Task: estimate the r2SCAN result for the KNi2Sb2P2 (100) surface [Immm, No. 71] (15.7 Å film).
Answer: near-Fermi-level density of states (DOS, window half-width ≈ 0.2 eV) 0.459 states/eV per atom

Q: What does rev-vdW-DF2 give for LaIrRhAs2 [P4/nmm, No. 129]?
A: The near-Fermi-level density of states (DOS, window half-width ≈ 0.2 eV) is 0.674 states/eV per atom.

Q: What does r2SCAN give for NbV6Mo2 [C2/m]?
A: The near-Fermi-level density of states (DOS, window half-width ≈ 0.2 eV) is 1.233 states/eV per atom.

Task: estimate the PBEsol result for the Ti5Te4 (101) surface [I4/m, No. 87] (6.9 Å film).
Answer: near-Fermi-level density of states (DOS, window half-width ≈ 0.2 eV) 1.125 states/eV per atom

Q: What does HSE12s give for Y2Ni3 [Cmce]?
A: The near-Fermi-level density of states (DOS, window half-width ≈ 0.2 eV) is 0.503 states/eV per atom.

Task: estimate the rev-vdW-DF2 result for a thin film exposing the (100) face of Ca2Pd2Bi (about 8 Å thick (on the ordered crystal's own axes), with Mg for the outermost Ca) (remark: doubtful).
Answer: near-Fermi-level density of states (DOS, window half-width ≈ 0.2 eV) 0.371 states/eV per atom

Q: What does r2SCAN give for TiNbGe [P4/nmm]?
A: The near-Fermi-level density of states (DOS, window half-width ≈ 0.2 eV) is 0.591 states/eV per atom.

Q: What does optB86b-vdW give for the (100) surface of BaNiAuP [P4/nmm] (7.7 Å film)?
A: The near-Fermi-level density of states (DOS, window half-width ≈ 0.2 eV) is 0.748 states/eV per atom.

Q: What does LDA (VWN) give for the CaPdIn2 (001) surface [Cmcm, No. 63] (3.9 Å film)?
A: The near-Fermi-level density of states (DOS, window half-width ≈ 0.2 eV) is 1.191 states/eV per atom.

Q: What does HSE12 give for the HfPt2Au (110) surface [P4/mmm, No. 123] (12.2 Å film)?
A: The near-Fermi-level density of states (DOS, window half-width ≈ 0.2 eV) is 0.261 states/eV per atom.

Q: What does PBEsol+SOC give for a (001) film of MgY2Se3 (about 9 Å thick (on the ordered crystal's own axes), with Lu for the outermost Y)?
A: The near-Fermi-level density of states (DOS, window half-width ≈ 0.2 eV) is 0.587 states/eV per atom.

Q: What does r2SCAN give for the D024 TiNi3 (0001) surface (18.5 Å film)?
A: The near-Fermi-level density of states (DOS, window half-width ≈ 0.2 eV) is 0.426 states/eV per atom.

Task: estimate the HSE06 result for the Co4ZnGa3 (10-10) surface [R-3m, No. 166] (5.8 Å film).
Answer: near-Fermi-level density of states (DOS, window half-width ≈ 0.2 eV) 0.294 states/eV per atom, electron spin polarization in an energy window around E_F 20.31 % and maximum local spin moment 1.881 Bohr magnetons

Task: estimate the r2SCAN result for D019 Ti3In.
Answer: near-Fermi-level density of states (DOS, window half-width ≈ 0.2 eV) 0.822 states/eV per atom

Q: What does PBEsol give for Ca4AuZn [P4/mmm, No. 123]?
A: The near-Fermi-level density of states (DOS, window half-width ≈ 0.2 eV) is 0.814 states/eV per atom, the arithmetic mean of the Voigt and Reuss shear moduli is 15.71 GPa, the Hill Young's modulus E_H is 40.01 GPa, the elastic stiffness c11 is 53.65 GPa, the elastic stiffness c12 is 21.97 GPa and the elastic stiffness c13 is 18.09 GPa.

Task: estimate the HSE06 result for the (10-11) surface of Y4Ir2Pd [R-3m] (12.3 Å film).
Answer: near-Fermi-level density of states (DOS, window half-width ≈ 0.2 eV) 0.567 states/eV per atom

Task: estimate the HISS result for the Hf4GaGeC2 (11-20) surface [P-6m2, No. 187] (6.5 Å film).
Answer: near-Fermi-level density of states (DOS, window half-width ≈ 0.2 eV) 0.454 states/eV per atom

Task: estimate the optB88-vdW result for a thin film exposing the (11-20) face of TiMoC (about 8 Å thick, with Hf for the outermost Ti).
Answer: near-Fermi-level density of states (DOS, window half-width ≈ 0.2 eV) 0.783 states/eV per atom

Task: estimate the r2SCAN result for the (0001) surface of Pd3In [P63/mmc] (6.8 Å film) (remark: doubtful).
Answer: near-Fermi-level density of states (DOS, window half-width ≈ 0.2 eV) 0.711 states/eV per atom

Task: estimate the LDA result for the rock-salt ZrN (001) surface [Fm-3m, No. 225] (20.5 Å film).
Answer: near-Fermi-level density of states (DOS, window half-width ≈ 0.2 eV) 0.348 states/eV per atom

Task: estimate the r2SCAN result for the Au3Ag3Ga (10-10) surface [P63/m, No. 176] (13.1 Å film).
Answer: near-Fermi-level density of states (DOS, window half-width ≈ 0.2 eV) 0.303 states/eV per atom

Q: What does LDA give for the Y3NiGa3Si2 (10-10) surface [P-62m, No. 189] (5.9 Å film)?
A: The near-Fermi-level density of states (DOS, window half-width ≈ 0.2 eV) is 0.346 states/eV per atom.

Q: What does HSE06 give for Zr3Pd2Al [P4/mmm, No. 123]?
A: The near-Fermi-level density of states (DOS, window half-width ≈ 0.2 eV) is 0.650 states/eV per atom.

Q: What does r2SCAN give for the PdCu2 (001) surface [I4/mmm, No. 139] (17.8 Å film)?
A: The near-Fermi-level density of states (DOS, window half-width ≈ 0.2 eV) is 0.292 states/eV per atom.